Computed values

| crystal | system | theory | remark | result |
|---|---|---|---|---|
| polar orthorhombic (Pca21) ZrO2 with Y on 6.25% of the cation sites, Sc on 6.25% of the cation sites and compensating vacancies on 3.12% of the O sites | stress-free, one quasi-random Zr28Y2Sc2O62 cell, uniform polarization reversal with oxygen crossing the cation planes, through Pbcm | r2SCAN+rVV10 | a more distorted form of the stress-free polar phase is lower | VTS per cation 33.51 Å^3; calculated band gap (at the transition state) 3.65 eV |
| antipolar orthorhombic (Pbca) HfO2 with C on 3.12% of the cation sites | stress-free, one quasi-random Hf31CO64 cell | r2SCAN+rVV10 | - | volume/cation 32.95 Å^3 |
| La–Ti co-doped polar o-phase Hf₀.₅Zr₀.₅O₂ (Pca2_1) with La on 6.25% and Ti on 3.12% of cation sites, compensated by vacancies on 1.56% of O sites | zero external stress, random alloy modelled by one Zr₁₅Hf₁₄La₂TiO₆₃ SQS | r2SCAN+rVV10 | - | volume/cation 34.04 Å^3; mean displacement of the anions along the polar axis from the cubic fluorite positions 0.273 angstrom |
| polar Pca2₁ phase of Hf₀.₅Zr₀.₅O₂ with 6.25 cat.% Gd and compensating vacancies on 1.56% of O sites | -2% biaxially strained (111) film, disorder represented by a single Hf₁₅Zr₁₅Gd₂O₆₃ SQS, concerted polarization flip along the tetragonal pathway | r2SCAN+rVV10 | 4f levels left out | VTS per cation 33.47 Å^3; calculated band gap (at the transition state) 4.06 eV |